{"compound": "Pb3Zn2SeSTe3", "space_group": "Cm", "method": "MACE-MPA-0 (machine-learned potential)", "aggregate shear-wave velocity VS [km/s]": 1.079, "Debye temperature from elastic constants [K]": 111.8}
{"compound": "FeCo2Ni5", "space_group": "P2/m", "method": "EAM (force field)", "aggregate shear-wave velocity VS [km/s]": 2.862, "Debye temperature from elastic constants [K]": 428.3}
{"compound": "W2SiC", "space_group": "Imm2, No. 44", "method": "DFT-PBEsol", "aggregate shear-wave velocity VS [km/s]": 3.129, "Debye temperature from elastic constants [K]": 446.1}
{"compound": "LaAg2Au2", "space_group": "Immm", "method": "DFT-PBEsol", "aggregate shear-wave velocity VS [km/s]": 1.189, "Debye temperature from elastic constants [K]": 145.9}
{"compound": "Al2GaBN4", "space_group": "R3m, No. 160", "method": "DFT-PBEsol", "aggregate shear-wave velocity VS [km/s]": 4.740, "Debye temperature from elastic constants [K]": 743.5}
{"compound": "CdMg2Ba3O6", "space_group": "C2, No. 5", "method": "CAM-B3LYP", "aggregate shear-wave velocity VS [km/s]": 2.673, "Debye temperature from elastic constants [K]": 340.6}
{"compound": "CoFe3B2", "space_group": "Fmm2, No. 42", "method": "MACE-MPA-0 (machine-learned potential)", "aggregate shear-wave velocity VS [km/s]": 4.443, "Debye temperature from elastic constants [K]": 706.9}
{"compound": "AuRb2Cs2IBr2", "space_group": "Cmmm, No. 65", "method": "PET-MAD-S 1.6+D3(BJ) (machine-learned potential)", "aggregate shear-wave velocity VS [km/s]": 1.214, "Debye temperature from elastic constants [K]": 112.2}
{"compound": "Co4RhIr5", "space_group": "Amm2, No. 38", "method": "PET-OMat-S (machine-learned potential)", "aggregate shear-wave velocity VS [km/s]": 3.072, "Debye temperature from elastic constants [K]": 430.9}
{"compound": "GaAl4NAs4", "space_group": "I-4, No. 82", "method": "DFT-PBEsol", "aggregate shear-wave velocity VS [km/s]": 3.349, "Debye temperature from elastic constants [K]": 412.4}
{"compound": "ZrCuSn", "space_group": "P-6m2", "method": "DFT-PBEsol", "aggregate shear-wave velocity VS [km/s]": 2.849, "Debye temperature from elastic constants [K]": 357.7}
{"compound": "Al2B2PAs3", "space_group": "Cm, No. 8", "method": "MACE-MPA-0+D3(BJ) (machine-learned potential)", "aggregate shear-wave velocity VS [km/s]": 3.041, "Debye temperature from elastic constants [K]": 392.1}
{"compound": "Ta2Cu", "space_group": "Fmmm", "method": "DFT-HSE06", "aggregate shear-wave velocity VS [km/s]": 1.983, "Debye temperature from elastic constants [K]": 262.8}
{"compound": "Bi3K3TeS2Se3", "space_group": "Cm, No. 8", "method": "PET-MAD-S 1.6 (machine-learned potential)", "aggregate shear-wave velocity VS [km/s]": 1.923, "Debye temperature from elastic constants [K]": 203.4}
{"compound": "PdPtTa2", "space_group": "Cmmm, No. 65", "method": "DFT-PBEsol", "aggregate shear-wave velocity VS [km/s]": 2.484, "Debye temperature from elastic constants [K]": 329.5}
{"compound": "ordered In0.8Al0.2P0.8Sb0.2", "space_group": "Imm2, No. 44", "method": "DFT-PBEsol", "aggregate shear-wave velocity VS [km/s]": 2.533, "Debye temperature from elastic constants [K]": 284.6}
{"compound": "TaCsOBr2Cl2", "space_group": "C2, No. 5", "method": "DFT-PBEsol", "aggregate shear-wave velocity VS [km/s]": 1.419, "Debye temperature from elastic constants [K]": 154.4}
{"compound": "AlGaCdSTe3", "space_group": "P1, No. 1", "method": "DFT-PBEsol", "aggregate shear-wave velocity VS [km/s]": 1.872, "Debye temperature from elastic constants [K]": 201.1}
{"compound": "Mg3Se2Te", "space_group": "Imm2, No. 44", "method": "DFT-PBEsol", "aggregate shear-wave velocity VS [km/s]": 1.988, "Debye temperature from elastic constants [K]": 218.3}
{"compound": "AuGaS2", "space_group": "Cc", "method": "DFT (LDA)", "aggregate shear-wave velocity VS [km/s]": 1.719, "Debye temperature from elastic constants [K]": 210.3}
{"compound": "FeCo4", "space_group": "R-3m", "method": "DFT-PBEsol", "aggregate shear-wave velocity VS [km/s]": 3.166, "Debye temperature from elastic constants [K]": 481.0}
{"compound": "Al2InP2As", "space_group": "I-4m2, No. 119", "method": "DFT (LDA)", "aggregate shear-wave velocity VS [km/s]": 3.302, "Debye temperature from elastic constants [K]": 388.9}
{"compound": "Ga3BP4", "space_group": "R3m", "method": "BEEF-vdW", "aggregate shear-wave velocity VS [km/s]": 3.891, "Debye temperature from elastic constants [K]": 483.6}
{"compound": "Cu6Ag2PtIr", "space_group": "Pm, No. 6", "method": "PET-OMat-S (machine-learned potential)", "aggregate shear-wave velocity VS [km/s]": 2.114, "Debye temperature from elastic constants [K]": 294.4}
{"compound": "ordered Hf2.5Zr0.5C", "space_group": "C2/m, No. 12", "method": "MACE-MPA-0 (machine-learned potential)", "aggregate shear-wave velocity VS [km/s]": 1.725, "Debye temperature from elastic constants [K]": 220.3}
{"compound": "Co3Fe2Ge", "space_group": "P-3m1, No. 164", "method": "DFT-PBEsol", "aggregate shear-wave velocity VS [km/s]": 3.130, "Debye temperature from elastic constants [K]": 466.5}
{"compound": "FeMn2Ti3", "space_group": "P4/mmm, No. 123", "method": "DFT-PBEsol", "aggregate shear-wave velocity VS [km/s]": 3.400, "Debye temperature from elastic constants [K]": 486.5}
{"compound": "Ni2RuFeY4", "space_group": "I4/mmm, No. 139", "method": "PET-OMat-S (machine-learned potential)", "aggregate shear-wave velocity VS [km/s]": 2.272, "Debye temperature from elastic constants [K]": 281.7}
{"compound": "Ti4Pt4Sn3Si", "space_group": "Amm2", "method": "DFT-PBEsol", "aggregate shear-wave velocity VS [km/s]": 2.523, "Debye temperature from elastic constants [K]": 316.8}
{"compound": "BiScSe3", "space_group": "P2_1/m, No. 11", "method": "DFT-PBEsol", "aggregate shear-wave velocity VS [km/s]": 1.534, "Debye temperature from elastic constants [K]": 169.5}
{"compound": "Ga5P4As", "space_group": "I-4", "method": "DFT-PBEsol", "aggregate shear-wave velocity VS [km/s]": 3.400, "Debye temperature from elastic constants [K]": 409.6}
{"compound": "Sc4S3O3", "space_group": "C2, No. 5", "method": "DFT-r2SCAN", "aggregate shear-wave velocity VS [km/s]": 4.026, "Debye temperature from elastic constants [K]": 517.9}